Calculated properties

formula; symmetry; theory; calculated smallest valence-to-conduction band separation at the same k-point [eV]
Na₂TlAs; Fm-3m, no. 225; DFT-HSE06; 0.44